First-principles data

rhombohedral ordered Cd0.5Zn0.5O (space group R3m); r2SCAN; lowest optical phonon at the zone centre (negative if imaginary) 26.96 cm⁻¹; lattice thermal conductivity across the c axis at 300 K 8.281 W/(m K)
rhombohedral Ca1 Cr1 F6 (space group R-3); r2SCAN; lowest optical phonon at the zone centre (negative if imaginary) 99.19 cm⁻¹
RhP (space group P63/mmc); PBEsol; lowest optical phonon at the zone centre (negative if imaginary) 53.99 cm⁻¹
orthorhombic Al1 In1 Ra1 Te4 (space group I222); PET-MAD-S 1.6 (machine-learned potential); lowest optical phonon at the zone centre (negative if imaginary) 20.07 cm⁻¹
hexagonal Ag2 Hf1 (space group P6/mmm); r2SCAN (remark: doubtful); lowest optical phonon at the zone centre (negative if imaginary) 54.26 cm⁻¹
rhombohedral Hf1 Mg1 O3 (space group R-3); r2SCAN+D3(BJ); lowest optical phonon at the zone centre (negative if imaginary) 132.8 cm⁻¹; mean electronic relative permittivity 3.715; long-wavelength refractive index (mean over directions) 1.927; birefringence (extraordinary less ordinary index) -0.137
orthorhombic Au1 Cl1 Rb2 (space group Cmcm), -2.4% axial strain in the [010] direction; PBEsol; lowest optical phonon at the zone centre (negative if imaginary) 22.75 cm⁻¹
α-SrSiO3 (space group C2/c); r2SCAN; lowest optical phonon at the zone centre (negative if imaginary) 89.43 cm⁻¹